| Crystal | Symmetry | Case | Theory | Remark | Result |
|---|---|---|---|---|---|
| MoO2(acac)2 adsorbed on Mo(110) precovered with 9.1 O per nm² | - | 1.75 nm² cell, acac: acetylacetonate | RPBE//rev-vdW-DF2 | the same calculation in rev-vdW-DF2 missed its lab check on clean surfaces; an adsorbed state may be short-lived | ΔE_ads relative to the clean surface (positive = weaker adsorption) 1.42 eV |
| the reaction HCHO* → HCO* + H* on Ru(0001) precovered with 2.9 tmm per nm² | - | 1.02 nm² cell, tmm: trimethylenemethane | optB88-vdW//rev-vdW-DF2 | the same calculation in rev-vdW-DF2 missed its lab check on clean surfaces' barriers; an adsorbed state may be short-lived | reverse activation barrier from the separately adsorbed products 0.43 eV |
| amorphous HfO2 with 6.7 F per nm² | - | surface Hf atom (bonded to 3 O and 3 F, and to O of the adsorbate; 2.7 Å below the adsorbate-free surface's top heavy atom) beside intact adsorbed H2O, coverage 0.84 per nm² | r2SCAN ΔSCF on r2SCAN+rVV10 geometries | its lab check passed, but had no case like this; one small patch, and a learned potential made the glass; the surface is metastable, as it has a lower form; a bond of the surface opens; less sure for a transition metal in a compound | Hf 4f7/2 binding energy shift relative to the substrate peak 0.72 eV; Hf 4f7/2 XPS shift due to initial-state effects, measured from the substrate's own peak 0.46 eV; final-state term of ΔEB(Hf 4f7/2) relative to the substrate peak 0.26 eV |
| gallium mononitride | - | lithium dopant on a gallium site next to a scandium dopant on a gallium site, charge 0, spin 1, about Cs symmetry, nucleus: Sc with 4 N at 2.02 to 2.11 Å, part of the defect, 4.61 Å from the atom with the most spin | PBEsol on HSE06 geometries | transition-metal guests' couplings missed their lab check | ⁴⁵Sc isotropic hfc constant 0.83 MHz; ⁴⁵Sc dipolar hyperfine coupling constant T (A∥ = a_iso + 2T) 2.27 MHz |
| amorphous GaZnO_x (Ga/Zn = 1/1) | - | Zn atom (neighbours O at 1.95, 2.09, 2.14 and 2.46 Å; H at 1.67 Å; nearest metal Zn at 2.88 Å; 1.67 Å from the defect) at an O vacancy holding one H (charge +1; as H on metal; the missing O was bonded to 1 Ga and 2 Zn; nearest metals Zn at 1.7 Å, Zn at 2.0 Å, Ga at 2.9 Å, Ga at 3.0 Å and Ga at 3.4 Å) | r²SCAN | such values missed their lab check; a learned potential made the glass | nuclear quadrupole coupling constant C_Q of ⁶⁷Zn 15.6 MHz; asymmetry parameter η of the electric field gradient tensor 0.81 |
| amorphous In2O3 | - | In atom (bonded to 5 O; to 6 O without the defect; 2.36 Å from the defect) at an O vacancy holding one H (charge +1; as H on metal; the missing O was bonded to 4 In; nearest metals In at 2.1 Å, In at 2.1 Å, In at 2.4 Å, In at 2.5 Å and In at 3.5 Å) | LAK on r2SCAN geometries | such values missed their lab check, which had only other elements; a learned potential made the glass; the sign means little, as η is near 1 | C_Q(¹¹⁵In) 124 MHz |
| undercoordinated As with two Ga neighbours and one As neighbour near the Al2O3/GaAs(001) interface with an As-terminated GaAs | - | 1.2 Å into the GaAs from interface 1, the upper As-terminated (001) face of GaAs against Al2O3, total charge 0, reaction: among the atoms of As• + HCl, a step that breaks Cl-H and forms As-H | LC-ωPBE + transition-state theory with a kT/h prefactor | one path at one site in one model; a more direct path may be much lower; not checked against measurements | log10 of the ZPE-corrected reverse rate constant in s⁻¹ at 125 °C -15.5; log10 of the ZPE-corrected reverse rate constant in s⁻¹ at 400 °C -3.6 |
| sapphire (aluminium oxide) | - | chlorine dopant on an oxygen site next to a hafnium dopant on an aluminum site, charge +1, spin 1/2, about C1 symmetry, nucleus: Al with 5 O at 1.77 to 2.04 Å and 1 Cl at 2.13 Å, 4.06 Å from the atom with the most spin | PBEsol on HSE06 geometries | the isotropic part lacks core polarization | isotropic hyperfine parameter a for ²⁷Al 76.0 MHz; axial part b of the aluminum-27 hyperfine interaction (A∥ = A_iso + 2b) 2.96 MHz |
| a-Al2O3 between two Mo(110) contacts (6.2 extra O/nm²) | - | added O atom (bonded to 1 Al at 1.86 Å and 3 Mo at 2.08 to 2.19 Å; 1.1 Å outside the electrode's outer plane) at interstitial O (1.1 Å outside the electrode's outer plane) in a stack | r²SCAN | one small model of the interface; the stack has a lower, rebuilt form | ground-state Bader charge of O -1.34 e |
| the gas-phase protolysis ScCl3 + CH3CH2OH → Sc(CH3CH2O)Cl2 + HCl | - | - | ωB97M-V//ωB97X-D3(BJ) | this method missed its lab check on transition metals' reaction enthalpies | enthalpy of reaction at 298 K 8.1 kJ/mol; Gibbs free energy of reaction at 100 °C and 1 bar 7.7 kJ/mol; Gibbs free energy of reaction at 200 °C and 1 bar 8.1 kJ/mol; Gibbs free energy of reaction at 300 °C and 1 bar 8.6 kJ/mol; Gibbs free energy of reaction at 400 °C and 1 bar 9.0 kJ/mol |
| c-boron monoarsenide | - | manganese in an interstitial position | DD-RSH-CAM | a lower state may be missing; this method missed its lab check on levels | zero-phonon line for electron capture in charge state +2 1.03 eV; reorganization energy for electron capture by the q = +2 defect 0.09 eV; average phonon energy ⟨ħω⟩ for electron trapping at a defect of charge +2 55 meV; S (Huang–Rhys, lower bound) for e⁻ capture at q = +2 1.7; classical ΔEb for nonradiative electron capture at charge +2 2.39 eV; free-to-bound emission peak (radiative electron capture, initial q = +2) 0.94 eV |
| α-cristobalite SiO2(101) with 4.9 single silanols per nm² | - | reaction O-Co(C5H5)* + NH3 → O-Co(NH2)* + CpH (co-reactant's ligand exchange; following O-H* + CoCp2 → O-Co(C5H5)* + CpH; the grafted Co is bonded to one O and one OH of the surface), 1.63 nm² cell | r2SCAN+rVV10 | the reference surface isn't in its lowest form | product-state bond length of the newly formed Co–N bond 1.81 Å; product-state bond length of the newly formed H–O bond 0.97 Å |
| Au_4 cluster on W(110) with a 1/2 ML (2×1) O overlayer in threefold hollows | - | non-reacted adsorption configuration | r2SCAN+rVV10 | this method missed its lab check; a larger cell may hold a lower, longer shape; the flat form isn't level | E_upright/heaped − E_flat -1.41 eV |
| amorphous InGaO_x (In/Ga = 2/1) | - | O atom (bonded to 3 In and 1 Ga; 3.18 Å from the defect) at two interstitial H from a split H2 (charge 0; as one H on metal and a hydroxyl; the metals nearest to either H are In at 1.8 Å, Ga at 2.6 Å, In at 2.7 Å, In at 2.7 Å and In at 2.8 Å) | r²SCAN | such values missed their lab check; a learned potential made the glass | electric quadrupole coupling constant C_Q of the O-17 nucleus 2.25 MHz; asymmetry parameter η of the electric field gradient tensor 0.69 |
| surface reaction Si2Cl6(a) → SiCl2SiCl3(a) + Cl(a) on the Si termination of NiSi2(111) in the presence of 15.6 preadsorbed Si atoms per nm² | - | lateral cell area: 1.15 nm² | optB88-vdW//rev-vdW-DF2 | the same calculation in rev-vdW-DF2 missed its lab check on clean surfaces' barriers | intrinsic activation energy of the surface step, from the adsorbed reactant 0.60 eV; transition-state energy relative to the gas-phase reactant 0.00 eV |
| P-3m1 hexagonal La2O3 (0001) film, free-standing, 6 cation layers | - | indexed on a 3.9 × 3.9 × 6.1 Å cell, 2×2 supercell, clean, 1 Al substituting for La per 53 Å² cell in the outermost cation layer | r2SCAN+rVV10 | this method missed its lab check; includes a lasting rearrangement of the host | energy change on moving Al from the slab center to the given site (negative if downhill) -0.229 eV per Al |
| amorphous Al2O3 on amorphous InGa3Zn2O8 | - | O vacancy with added 2 H (charge +4; 0.4 Å into the amorphous Al2O3 from the interface; nearest its centre are H at 2.1 Å, Ga at 2.3 Å and O at 2.4 Å) in a stack | PBEsol on HSE06 geometries | atoms' shifts narrowly missed their lab check; one small model of the interface; includes a wider rearrangement of the stack; an unsure alignment; the passivant doesn't stay bonded at the defect | initial-state Ga 2p BE with the defect minus that without it, for one atom 2.3 Å from the defect center 0.68 eV; change in O 1s binding energy on introducing the defect (initial-state model, single atom, lower in value of 2 kinds of site 2.4 Å from the defect centre) 0.48 eV; defect-induced initial-state O 1s binding-energy shift for one atom 2.4 Å from the defect center (higher-valued of 2 site types at that distance) 1.35 eV; change in O 1s binding energy on introducing the defect (initial-state model, single atom, lower in value of 2 kinds of site 2.5 Å from the defect centre) 1.32 eV; defect-induced initial-state O 1s binding-energy shift for one atom 2.5 Å from the defect center (higher-valued of 2 site types at that distance) 1.64 eV; initial-state O 1s BE with the defect minus that without it, for one atom 2.6 Å from the defect center 1.34 eV |
| amorphous In-Ga-Zn-O (In:Ga:Zn = 5:1:3) | - | O atom (bonded to 2 In and 1 Zn; 3.79 Å from the defect) at interstitial H (charge +1; as a hydroxyl; nearest metals Ga at 2.5 Å, In at 2.6 Å, In at 2.6 Å, In at 2.9 Å and In at 3.1 Å) | HSE06 on r2SCAN geometries | such values missed their lab check; a learned potential made the glass | electric quadrupole coupling constant C_Q of the O-17 nucleus 3.75 MHz |
| amorphous InGaO_x (In/Ga = 1/1) | - | O atom (bonded to 1 In and 2 Ga; 3.27 Å from the defect) at an O vacancy with one H 2.1 Å away (charge -1; as H on metal; the missing O was bonded to 3 Ga; the metals nearest to the vacant site are Ga at 1.7 Å, In at 1.7 Å, Ga at 2.7 Å, Ga at 3.3 Å and Ga at 3.4 Å) | r²SCAN | such values missed their lab check; a learned potential made the glass; metals trap two of the electrons, and in HSE06 such forms are almost never as stable as charge +1; includes a lasting rearrangement of the glass | electric quadrupole coupling constant C_Q of the O-17 nucleus 4.86 MHz; asymmetry parameter η of the electric field gradient tensor 0.53 |
| amorphous InZnO_x (In/Zn = 2/1) | - | O atom (bonded to 3 In and 1 Zn; 2.81 Å from the defect) at interstitial H (charge -1; as H on metal; nearest metals In at 1.9 Å, In at 2.0 Å, Zn at 2.9 Å, In at 3.1 Å and In at 3.1 Å) | r²SCAN | such values missed their lab check; a learned potential made the glass; usually not the lowest form at this charge | electric quadrupole coupling constant C_Q of the O-17 nucleus -2.02 MHz; asymmetry parameter η of the electric field gradient tensor 0.61 |
| bare Pt(111) | - | Ru atom (bonded to 4 O) of intact adsorbed RuO4, coverage 0.94 per nm² | r2SCAN ΔSCF on r2SCAN+rVV10 geometries | not checked against measurements; less sure for a transition metal in a compound | XPS chemical shift of Ru 3d5/2 vs. Ru bonded to 4 O in RuO4(g) (adsorbate-free surface work function added) -7.04 eV; ruthenium 3d5/2 chemical shift (initial-state part, relative to ruthenium bonded to 4 O in RuO4 vapour, after adding the work function of the surface without adsorbates) -2.55 eV; final-state (FS) term of the Ru 3d5/2 CLS (ref. Ru bound to 4 O in RuO4 gas, adsorbate-free surface WF added) -4.49 eV |
| atomic H on the stepped Rh(211) surface | - | 7 H* per cell, areal density 9.9 nm⁻², weakest-binding H at its minimum-energy site, other H* staying adsorbed | rev-vdW-DF2 | - | perpendicular height of hydrogen measured from the outermost atoms of the clean surface 0.03 Å; nearest H–Rh separation 1.84 Å; shortest distance from this hydrogen atom to another hydrogen atom of the layer 2.73 Å; Bader charge of the hydrogen atom -0.10 e |
| bridged organosilica glass (SiCOH) with 25% CH2 and 75% O bridges (simulated as Si32C16O48H32) | - | reaction Si-C + HBr → Si-Br + H-C of one molecule with one Si-C bond, for one 1.87 Å Si–C bond selected for low transition-state energy, attacked Si coordinated by 2 O and 2 C, leaving C by 2 H and 2 Si, at 109°, 110° and 111° to the breaking bond | r2SCAN on r2SCAN+rVV10 geometries | barely checked against measurements; the glass is a bond-switching model; probably about 0.2 eV too low, to judge by coupled cluster on molecules; the highest of 2 saddles | relative TS energy ΔETS (w.r.t. the gas-phase reactant and guest-free glass) 1.17 eV; transition-state energy above the molecule's lowest state beside the bond 1.39 eV |
| Cu2Al3 | P-3m1 | free-standing 0.86 nm diameter [0001] nanowire, 20 atoms per repeat, as Al12Cu8, 300 K, current along the wire | RPBE on rescaled r2SCAN geometries | not checked against measurements; very sensitive to the Fermi level | ballistic quantum conductance at ΔEF = -0.2 eV 4.01 G₀; ballistic quantum conductance at ΔEF = -0.1 eV 4.38 G₀; ballistic quantum conductance at ΔEF = +0.1 eV 2.55 G₀; ballistic quantum conductance at ΔEF = +0.2 eV 3.79 G₀ |